Calculated properties

At the HSE06 on r2SCAN geometries level, an O atom (bonded to 2 Ga and 1 Zn; 3.50 Å from the defect) at interstitial H (charge +1; as a hydroxyl; nearest metals Ga at 2.4 Å, Zn at 2.6 Å, In at 3.0 Å, Ga at 3.1 Å and Zn at 3.3 Å) in amorphous multicomponent oxide with In, Ga and Zn cations in a mole ratio of 1:3:2 (remark: such values missed their lab check; a learned potential made the glass) shows a ¹⁷O quadrupole coupling constant (C_Q) of 5.46 MHz. According to r²SCAN, an O atom (bonded to 3 In; 2.64 Å from the defect) at an O vacancy holding one H (charge -1; as H on metal; the missing O was bonded to 3 In and 1 Ga; nearest metals In at 1.9 Å, Ga at 2.1 Å, In at 2.1 Å, In at 2.6 Å and In at 3.3 Å) in non-crystalline In-Ga oxide of metal composition In:Ga = 2:1 (remark: such values missed their lab check; a learned potential made the glass; the structure isn't a minimum in HSE06; it may ionize in a larger cell; metals trap two of the electrons, and in HSE06 such forms are almost never as stable as charge +1) has a ¹⁷O quadrupole coupling constant (C_Q) of 4.30 MHz and an EFG asymmetry parameter η of 0.43. According to LAK on r2SCAN geometries, an O atom (bonded to 3 Ga; 2.76 Å from the defect) at an O vacancy holding two H (charge +2; as one H on metal and a hydroxyl; the missing O was bonded to 2 Ga and 2 Zn; nearest metals Ga at 1.7 Å, Ga at 2.3 Å, Zn at 2.4 Å, Zn at 2.5 Å and Ga at 3.5 Å) in non-crystalline Ga-Zn oxide of metal composition Ga:Zn = 2:1 (remark: such values missed their lab check; a learned potential made the glass) has a ¹⁷O quadrupole coupling constant (C_Q) of 2.51 MHz. According to LAK on r2SCAN geometries, an O atom (bonded to 2 In and 1 Ga; 3.18 Å from the defect) at an O vacancy with one H 2.0 Å away (charge -1; as H on metal; the missing O was bonded to 1 In and 2 Ga; the metals nearest to the vacant site are In at 1.5 Å, Ga at 2.0 Å, Ga at 2.6 Å, Zn at 3.3 Å and Ga at 3.4 Å) in amorphous multicomponent oxide with In, Ga and Zn cations in a mole ratio of 2:3:1 (remark: such values missed their lab check; a learned potential made the glass; it may ionize in a larger cell; metals trap two of the electrons, and in HSE06 such forms are almost never as stable as charge +1) has a ¹⁷O quadrupole coupling constant (C_Q) of 4.90 MHz. According to HSE06 on r2SCAN geometries, an O atom (bonded to 1 In, 1 Ga and 2 Zn; 3.35 Å from the defect) at an O vacancy (charge +2; the missing O was bonded to 1 Ga and 3 Zn; nearest metals Zn at 2.2 Å, Zn at 2.3 Å, Zn at 2.3 Å, Ga at 2.7 Å and Zn at 3.2 Å) in amorphous multicomponent oxide with In, Ga and Zn cations in a mole ratio of 1:1:2 (remark: such values missed their lab check; a learned potential made the glass) has a ¹⁷O quadrupole coupling constant (C_Q) of 2.69 MHz. At the HSE06 on r2SCAN geometries level, an O atom (bonded to 2 Ga and 1 Zn; 2.42 Å from the defect) (the lower in coupling of 2 such) at interstitial H (charge -1; as a hydroxyl; nearest metals Ga at 2.5 Å, Zn at 2.6 Å, Ga at 2.7 Å, Zn at 2.8 Å and Ga at 3.0 Å) in amorphous Ga-Zn oxide (Ga:Zn = 5:1) (remark: such values missed their lab check; a learned potential made the glass; metals trap two of the electrons) shows a ¹⁷O quadrupole coupling constant (C_Q) of 4.71 MHz. According to HSE06 on r2SCAN geometries, an O atom (bonded to 1 In, 2 Ga and 1 Zn; 2.96 Å from the defect) at interstitial H (charge +1; as a hydroxyl; nearest metals In at 2.6 Å, In at 2.6 Å, In at 2.6 Å, Zn at 2.7 Å and Zn at 3.0 Å) in amorphous InGaZnO<sub>4</sub> generated with a cooling rate of 3 K/ps (remark: such values missed their lab check; a learned potential made the glass) has a ¹⁷O quadrupole coupling constant (C_Q) of 2.88 MHz. According to r²SCAN, an O atom (bonded to 1 In and 3 Ga; 2.58 Å from the defect) at an O vacancy holding one H (charge +1; as H on metal; the missing O was bonded to 1 In and 2 Ga; nearest metals Ga at 1.9 Å, Ga at 2.2 Å, In at 2.8 Å, In at 3.4 Å and In at 3.5 Å) in amorphous multicomponent oxide with In, Ga and Zn cations in a mole ratio of 3:1:1 (remark: such values missed their lab check; a learned potential made the glass) has a ¹⁷O quadrupole coupling constant (C_Q) of 2.14 MHz and an EFG asymmetry parameter η of 0.21. According to r²SCAN, an O atom (bonded to 2 In and 2 Zn; 3.33 Å from the defect) (the lower in coupling of 2 such) at an O vacancy (charge +2; the missing O was bonded to 2 In and 2 Zn; nearest metals In at 2.2 Å, Zn at 2.5 Å, Zn at 2.5 Å, Zn at 2.9 Å and Zn at 3.2 Å) in amorphous multicomponent oxide with In, Ga and Zn cations in a mole ratio of 5:1:6 (remark: such values missed their lab check; a learned potential made the glass; includes a lasting rearrangement of the glass) has a ¹⁷O quadrupole coupling constant (C_Q) of -2.41 MHz and an EFG asymmetry parameter η of 0.86. At the HSE06 on r2SCAN geometries level, an O atom (of a hydroxyl; neighbours In at 2.09 Å (which has 6 O), In at 2.19 Å (5 O); H at 0.976 Å; 0.98 Å from the defect) at interstitial H (charge +1; as a hydroxyl; nearest metals Zn at 2.5 Å, In at 2.6 Å, In at 2.6 Å, In at 3.3 Å and Zn at 3.4 Å) in amorphous multicomponent oxide with In, Ga and Zn cations in a mole ratio of 4:1:1 (remark: such values missed their lab check; a learned potential made the glass; the sign means little, as η is near 1) shows a ¹⁷O quadrupole coupling constant (C_Q) of 6.55 MHz and an EFG asymmetry parameter η of 0.98. At the LAK on r2SCAN geometries level, an O atom (bonded to 1 Ga and 3 Zn; 2.42 Å from the defect) at interstitial H (charge +1; as a hydroxyl; nearest metals Zn at 2.3 Å, Zn at 2.4 Å, Ga at 2.5 Å, Zn at 2.6 Å and Ga at 2.7 Å) in amorphous multicomponent oxide with In, Ga and Zn cations in a mole ratio of 1:3:6 (remark: such values missed their lab check; a learned potential made the glass; the sign means little, as η is near 1) shows a ¹⁷O quadrupole coupling constant (C_Q) of 2.65 MHz. At the LAK on r2SCAN geometries level, an O atom (bonded to 3 Ga at 1.84 to 2.18 Å) in Ga<sub>2</sub>O<sub>3</sub> in the amorphous state (melt-quench model no. 8, without defects) (remark: such values missed their lab check; a learned potential made the glass) shows a ¹⁷O quadrupole coupling constant (C_Q) of 5.21 MHz. According to HSE06 on r2SCAN geometries, an O atom (bonded to 2 In and 2 Zn; 2.87 Å from the defect) at interstitial H (charge -1; as H on metal; nearest metals In at 1.9 Å, In at 2.0 Å, Zn at 2.5 Å, Zn at 2.8 Å and In at 3.0 Å) in non-crystalline In-Zn oxide of metal composition In:Zn = 2:1 (remark: such values missed their lab check; a learned potential made the glass; usually not the lowest form at this charge) has a ¹⁷O quadrupole coupling constant (C_Q) of -1.77 MHz. According to r²SCAN, an O atom (of a hydroxyl; neighbours In at 2.15 Å (which has 6 O), In at 2.36 Å (6 O), In at 2.47 Å (6 O); H at 0.972 Å; 0.97 Å from the defect) at interstitial H (charge -1; as a hydroxyl; nearest metals In at 2.7 Å, In at 2.9 Å, Ga at 3.1 Å, Ga at 3.2 Å and In at 3.2 Å) in amorphous multicomponent oxide with In, Ga and Zn cations in a mole ratio of 1:2:1 (remark: such values missed their lab check; a learned potential made the glass; metals trap two of the electrons, and in HSE06 such forms are almost never as stable as charge +1; includes a lasting rearrangement of the glass) has a ¹⁷O quadrupole coupling constant (C_Q) of -6.08 MHz and an EFG asymmetry parameter η of 0.29. At the LAK on r2SCAN geometries level, an O atom (neighbours Ga at 1.84 Å (which has 5 O), Ga at 1.94 Å (5 O), Ga at 2.16 Å (4 O); 2.45 Å from the defect) at an O vacancy holding two H (charge 0; as two H on metals; the missing O was bonded to 3 Ga; nearest metals Ga at 1.9 Å, Ga at 2.3 Å, Ga at 2.7 Å, Ga at 3.0 Å and Ga at 3.3 Å) in amorphous In-Ga oxide (In:Ga = 1:2) (remark: such values missed their lab check; a learned potential made the glass; includes a lasting rearrangement of the glass) shows a ¹⁷O quadrupole coupling constant (C_Q) of 4.55 MHz and an EFG asymmetry parameter η of 0.44. At the r²SCAN level, an O atom (bonded to 3 In; 1.79 Å from the defect) at an O vacancy (charge +2; the missing O was bonded to 4 In; nearest metals In at 2.2 Å, In at 2.4 Å, In at 2.5 Å, In at 2.5 Å and In at 3.0 Å) in amorphous multicomponent oxide with In, Ga and Zn cations in a mole ratio of 3:2:1 (remark: such values missed their lab check; a learned potential made the glass) shows a ¹⁷O quadrupole coupling constant (C_Q) of 4.52 MHz and an EFG asymmetry parameter η of 0.72. At the HSE06 on r2SCAN geometries level, an O atom (bonded to 4 Zn; 3.58 Å from the defect) at an O vacancy (charge +2; the missing O was bonded to 1 In and 2 Zn; nearest metals Zn at 1.9 Å, Zn at 2.2 Å, Zn at 2.6 Å, In at 3.0 Å and In at 3.4 Å) in amorphous multicomponent oxide with In, Ga and Zn cations in a mole ratio of 1:1:4 (remark: such values missed their lab check; a learned potential made the glass) shows a ¹⁷O quadrupole coupling constant (C_Q) of -1.45 MHz. At the HSE06 on r2SCAN geometries level, an O atom (bonded to 3 In; 3.02 Å from the defect) at an O vacancy holding two H (charge +2; as one H on metal and a hydroxyl; the missing O was bonded to 3 In and 1 Ga; nearest metals In at 2.1 Å, Ga at 2.2 Å, In at 2.2 Å, In at 2.5 Å and In at 3.4 Å) in non-crystalline In-Ga oxide of metal composition In:Ga = 3:1 (remark: such values missed their lab check; a learned potential made the glass) shows a ¹⁷O quadrupole coupling constant (C_Q) of 5.03 MHz. At the HSE06 on r2SCAN geometries level, an O atom (bonded to 1 In and 2 Zn; 3.55 Å from the defect) at interstitial H (charge -1; as H on metal; nearest metals Ga at 1.6 Å, In at 2.1 Å, In at 2.9 Å, Zn at 3.4 Å and Ga at 3.7 Å) in amorphous In-Ga-Zn oxide (In:Ga:Zn = 2:1:3) (remark: such values missed their lab check; a learned potential made the glass; usually not the lowest form at this charge; includes a lasting rearrangement of the glass) shows a ¹⁷O quadrupole coupling constant (C_Q) of 3.89 MHz. At the HSE06 on r2SCAN geometries level, an O atom (bonded to 1 Ga and 3 Zn; 2.78 Å from the defect) at an O vacancy with one H 3.8 Å away (charge -1; as H on metal; the missing O was bonded to 2 Ga and 1 Zn; the metals nearest to the vacant site are Zn at 1.7 Å, Ga at 1.8 Å, Zn at 2.1 Å, Zn at 2.4 Å and Zn at 2.8 Å) in non-crystalline Ga-Zn oxide of metal composition Ga:Zn = 1:2 (remark: such values missed their lab check; a learned potential made the glass; metals trap two of the electrons, and in HSE06 such forms are almost never as stable as charge +1) shows a ¹⁷O quadrupole coupling constant (C_Q) of -1.84 MHz. According to HSE06 on r2SCAN geometries, an O atom (bonded to 4 Zn; 3.22 Å from the defect) at interstitial H (charge +1; as a hydroxyl; nearest metals Zn at 2.4 Å, Zn at 2.5 Å, Zn at 2.7 Å, In at 2.8 Å and Zn at 3.0 Å) in non-crystalline In-Zn oxide of metal composition In:Zn = 1:3 (remark: such values missed their lab check; a learned potential made the glass) has a ¹⁷O quadrupole coupling constant (C_Q) of -2.15 MHz. At the LAK on r2SCAN geometries level, an O atom (bonded to 3 Zn at 1.88 to 1.94 Å) in non-crystalline Ga-Zn oxide of metal composition Ga:Zn = 1:1 (melt-quench model no. 8, without defects) (remark: such values missed their lab check; a learned potential made the glass) shows a ¹⁷O quadrupole coupling constant (C_Q) of 5.47 MHz. According to LAK on r2SCAN geometries, an O atom (bonded to 2 In and 1 Ga; to 1 In and 2 Ga without the defect; 3.45 Å from the defect) at an O vacancy (charge +2; the missing O was bonded to 3 Ga; nearest metals Ga at 1.8 Å, Ga at 1.9 Å, Ga at 3.3 Å, Ga at 3.5 Å and Ga at 3.6 Å) in non-crystalline In-Ga oxide of metal composition In:Ga = 1:5 (remark: such values missed their lab check; a learned potential made the glass; includes a lasting rearrangement of the glass) has a ¹⁷O quadrupole coupling constant (C_Q) of -3.32 MHz. At the LAK on r2SCAN geometries level, an O atom (bonded to 2 In and 2 Zn; 2.60 Å from the defect) at an O vacancy holding two H (charge 0; as two H on metals; the missing O was bonded to 1 In and 3 Zn; nearest metals Zn at 1.8 Å, In at 1.8 Å, Zn at 2.2 Å, Zn at 2.7 Å and In at 3.2 Å) in non-crystalline In-Zn oxide of metal composition In:Zn = 1:2 (remark: such values missed their lab check; a learned potential made the glass) shows a ¹⁷O quadrupole coupling constant (C_Q) of -1.52 MHz. At the r²SCAN level, an O atom (bonded to 4 In; 3.50 Å from the defect) at interstitial H (charge +1; as a hydroxyl; nearest metals In at 2.4 Å, In at 2.7 Å, In at 2.7 Å, In at 2.8 Å and In at 2.8 Å) in In<sub>2</sub>O<sub>3</sub> in the amorphous state (remark: such values missed their lab check; a learned potential made the glass) shows a ¹⁷O quadrupole coupling constant (C_Q) of -0.93 MHz and an EFG asymmetry parameter η of 0.82. According to r2SCAN with semicore states, an O atom (bonded to 2 In and 1 Zn at 1.95 to 2.06 Å) in non-crystalline In-Zn oxide of metal composition In:Zn = 1:5 (melt-quench model no. 3, without defects) (remark: such values missed their lab check; a learned potential made the glass) has a ¹⁷O quadrupole coupling constant (C_Q) of 5.36 MHz. According to LAK on r2SCAN geometries, an O atom (bonded to 3 Ga at 1.85 to 1.99 Å) in amorphous multicomponent oxide with In, Ga and Zn cations in a mole ratio of 1:4:1 (melt-quench model no. 5, without defects) (remark: such values missed their lab check; a learned potential made the glass) has a ¹⁷O quadrupole coupling constant (C_Q) of 4.52 MHz. At the LAK on r2SCAN geometries level, an O atom (of a hydroxyl; neighbours Zn at 1.95 Å (which has 4 O), Zn at 1.99 Å (4 O), Zn at 2.10 Å (4 O); H at 1.023 and 2.28 Å; 1.02 Å from the defect) at two interstitial H from a split H2 (charge 0; as one H on metal and a hydroxyl; the metals nearest to either H are In at 1.9 Å, Zn at 2.4 Å, Zn at 2.4 Å, Zn at 2.5 Å and Zn at 2.5 Å) in amorphous multicomponent oxide with In, Ga and Zn cations in a mole ratio of 2:1:2 (remark: such values missed their lab check; a learned potential made the glass) shows a ¹⁷O quadrupole coupling constant (C_Q) of -2.96 MHz and an EFG asymmetry parameter η of 0.54. At the LAK on r2SCAN geometries level, an O atom (bonded to 2 In and 1 Zn; 2.84 Å from the defect) at interstitial H (charge +1; as a hydroxyl; nearest metals In at 2.6 Å, In at 2.6 Å, In at 2.6 Å, In at 2.8 Å and In at 3.4 Å) in amorphous In-Zn oxide (In:Zn = 5:1) (remark: such values missed their lab check; a learned potential made the glass) shows a ¹⁷O quadrupole coupling constant (C_Q) of 4.65 MHz. At the r²SCAN level, an O atom (bonded to 1 In and 3 Zn; 2.63 Å from the defect) at interstitial H (charge -1; as H on metal; nearest metals In at 1.8 Å, In at 2.0 Å, Zn at 2.5 Å, Zn at 2.7 Å and In at 2.9 Å) in amorphous In-Ga-Zn oxide (In:Ga:Zn = 5:1:3) (remark: such values missed their lab check; a learned potential made the glass; usually not the lowest form at this charge) shows a ¹⁷O quadrupole coupling constant (C_Q) of 2.82 MHz and an EFG asymmetry parameter η of 0.22. At the HSE06 on r2SCAN geometries level, an O atom (bonded to 2 Ga and 1 Zn; 2.88 Å from the defect) at an O vacancy (charge 0; the missing O was bonded to 1 Ga and 3 Zn; nearest metals Ga at 1.6 Å, Zn at 1.7 Å, Zn at 2.6 Å, Zn at 2.8 Å and Ga at 3.2 Å) in non-crystalline Ga-Zn oxide of metal composition Ga:Zn = 1:5 (remark: such values missed their lab check; a learned potential made the glass) shows a ¹⁷O quadrupole coupling constant (C_Q) of 5.82 MHz.